According to HISS, C on O's site in alpha-Al2O3 in R-3c (net spin 0 μB at charge +2 and 1 μB at charge +1) (remark: it has rearranged away from the named sites; a lower electronic state was found; one charge is never the lowest (negative U); the carrier changes its orbital on the way; such barriers missed their lab check, and real ones can be far lower) has a classical activation energy for hole capture at charge +1, from the CC diagram of 0.30 eV. According to ωB97M-V/SMD//B3LYP-D4 with 12 explicit outer waters, the aqueous equilibrium [CeF3(H2O)4] + F⁻ ⇌ [CeF4(H2O)3]⁻ + H2O (remark: this method missed its lab check; the method's mean absolute error on like measurements is 2.5 log units) has a log10 of the complex formation constant at 25 °C of -0.4 and a standard molar Gibbs energy of reaction at 25 °C of 2.6 kJ/mol. At the PBE0-D3(BJ)/SMD//B3LYP-D4 level, the aqueous cleavage of the Si-O bond of Si(OH)3-OSO2OH (a cluster model of SiO2 in sulfuric acid) by H2PO4⁻ (microsolvated by 3 extra waters, 1 mol/L etchant, associative route) (remark: this method missed its lab check) shows a Gibbs energy of activation at 25 °C taken as the largest increase from the reactants or any preceding minimum of 31.9 kJ/mol and a log₁₀(k_TST/s⁻¹) per bond (25 °C, [etchant] = 1 M) of 7.2. According to r²SCAN, the Fe–Be complex (Fe_Ga–Be_i) in GaN (charge +1, Cs symmetry, local vibrational mode: the 5th highest of 7, in a phonon gap) (remark: its lab check passed, but had no case like this) has a harmonic wavenumber shift Δν for ¹⁵N-for-¹⁴N substitution at one nitrogen atom 1.79 Å from the defect's beryllium of -3.7 cm^-1. According to ωB97M-V/C-PCM//B3LYP-D4, the reaction of HF with H3O⁺ in water that breaks the Si-O bond of Si(CH2CH2CF3)(CH3)2-OSiH3 (cluster model of a silylated oxide or low-k film) (direct reaction with 1 M pre-associated etchant without forming an adduct, 3 extra explicit solvent waters) (remark: this method missed its lab check; the change with temperature is unreliable) has a decadic logarithm of the Eyring–Polanyi rate per bond in s⁻¹ at 80 °C with the pre-formed etchant complex at 1 mol dm⁻³ of -1.4. According to HSE, monoclinic (P21/c) Hf0.5Zr0.5O2 with Mg on 3.12% of the cation sites, compensating vacancies on 1.56% of the O sites and uncompensated vacancies on 1.56% of the O sites (stress-free, one quasi-random Zr16Hf15MgO62 cell) (remark: not checked against measurements) has a shortest lattice parameter of the pseudocubic cell of 5.140 Å, a middle pseudocubic lattice parameter of 5.175 Å and a long-axis lattice parameter of the pseudocubic cell of 5.305 Å. At the B3LYP-D4/C-PCM level, the aqueous cleavage of the Si-N bond of Si(NH2)(OH)2-NH2 (a cluster model of silicon nitride) by F⁻ with NH4⁺ (3 further explicit waters, etchant at 1 mol/L, its parts already together, associative path) (remark: this method missed its lab check; ωB97M-V's Si-N barriers are far below those from measured etch rates) shows a Gibbs free energy increase at 25 °C between the two points that define the ωB97M-V barrier of 48.5 kJ/mol. According to r2SCAN on HSE06 geometries, Al on Si's site next to B on C's site in 4H-SiC in P63mc (4H polytype, charge -1, spin 1/2, on the hexagonal site of Si and the quasi-cubic site of C, about Cs symmetry, nucleus: C with 4 Si at 1.87 to 1.91 Å, 2.98 Å from the atom with the most spin, mean of 2 alike) has a Voronoi atomic spin population ρ of 0.053 electrons. According to HSE, the Ge–Sr complex (Ge_Zr–Sr_Zr) in monoclinic ZrO2 (charge -1, spin 1/2, about C1 symmetry, nucleus: Zr with 7 O at 2.00 to 2.36 Å, 2.15 Å from the atom with the most spin) (remark: this charge is never the stable one; the isotropic part is numerically unsure by about 3 MHz; the isotropic part lacks core polarization) has a zirconium-91 principal hyperfine coupling (smallest in magnitude) of 11.7 MHz, a zirconium-91 principal hyperfine coupling (intermediate in magnitude) of 13.2 MHz and a zirconium-91 principal hyperfine coupling (largest in magnitude) of 14.1 MHz. At the harmonic transition-state theory on rev-vdW-DF2 level, the reaction RhCl3* + Si* → RhCl2* + SiCl* on Si-terminated MnP-type RhSi(011) (axes b < a < c) precovered with 12.6 Si per nm² (simulation cell of 1.58 nm² in the surface plane) (remark: this method missed its lab check on clean surfaces' barriers; the surface itself rearranges; the layer rearranges into a higher form than its reference, and a lower one may exist; it may split as it lands; the barrier may be too high, as the path starts above the reactants' lowest state; the search may have missed a lower arrangement of the layer; may be too fast, as any rise to the separated fragments isn't counted; further bonds break past the saddle) shows a 200 °C forward rate constant per site at unit coverages, log10(k/s⁻¹) of -10.0, a 300 °C forward rate constant per site at unit coverages, log10(k/s⁻¹) of -5.9 and a 400 °C forward rate constant per site at unit coverages, log10(k/s⁻¹) of -3.1. According to HSE06 on r2SCAN geometries, a Ga atom (bonded to 5 O at 1.83 to 2.06 Å) in amorphous In-Ga-Zn oxide (In:Ga:Zn = 1:4:1) (defect-free, quenched sample 7) (remark: such values missed their lab check; a learned potential made the glass; the sign means little, as η is near 1) has a C_Q (e²qQ/h) of ⁷¹Ga of 10.7 MHz. At the HSE06 ΔSCF on r2SCAN+rVV10 geometries level, a surface Hf atom (bonded to 6 O, and to O of the adsorbate; 1.6 Å below the adsorbate-free surface's top heavy atom) beside reacted H2O (split into OH (on Hf) and H (on N)) on HfO2(001) (monoclinic, aminated, 3.8 bridging NH2 + 3.8 bridging OH per nm²) (0.95 nm⁻² coverage) (remark: its lab check passed, but had no case like this; the surface is metastable, as it has a lower form; its calibration, in a metal, may not carry over; other products may be lower; less sure for a transition metal in a compound) shows a Hf 4f7/2 BE (vs. E_vac of the adsorbate-free surface, one-point calibration to experiment) of 20.91 eV. According to r2SCAN+rVV10 with HSE06 band edges, Sn on Cd's site in Mg3CdTe4 in P-43m (an ordered alloy, with the pure elements as reservoirs) (remark: not checked against measurements) has a defect formation enthalpy with the Fermi energy at midgap of 1.52 eV and a thermodynamically stable charge state at EF = E_VBM + Eg/2 of 0.00 e. According to LAK on r2SCAN geometries, an O atom (bonded to 3 In and 1 Ga; to 2 In and 1 Ga without the defect; 2.63 Å from the defect) at an O vacancy holding one H (charge +1; as H on metal; the missing O was bonded to 1 In, 2 Ga and 1 Zn; nearest metals Ga at 1.8 Å, Zn at 2.2 Å, In at 2.4 Å, Ga at 3.1 Å and Zn at 3.5 Å) in a-InGaZnO (In:Ga:Zn = 2:3:1) (remark: such values missed their lab check; a learned potential made the glass; includes a lasting rearrangement of the glass) has a ¹⁷O quadrupole coupling constant (C_Q) of -4.02 MHz. According to RPBE//r2SCAN+rVV10, the reaction F* + H* → HF(g) (recombinative desorption) at facing atoms of two dimer rows (Si-F and Si-H) on (001)-oriented Si with an otherwise H-saturated 2×1 surface reconstruction (periodic cell with a 2.36 nm² cross section) (remark: r2SCAN+rVV10 missed its lab check on barriers) has an activation energy of 3.05 eV, an activation barrier for the reverse reaction, starting from the adsorbed products of 0.05 eV and an effective activation barrier E_eff (maximum height of any state above any preceding state, desorption included) of 3.05 eV. According to DD-PBE0 on HSE06 geometries, Mg on Si's site next to interstitial Li in α-quartz SiO2 in P3221 (charge 0, spin 1/2, about C1 symmetry, nucleus: Mg with 4 O at 1.83 to 1.99 Å and 1 Li at 2.60 Å, part of the defect, 1.99 Å from the atom with the most spin) (remark: the isotropic part lacks core polarization) has an isotropic HFCC of magnesium-25 of 2.67 MHz and a ²⁵Mg axial hyperfine parameter b (A∥ = a + 2b) of -0.28 MHz.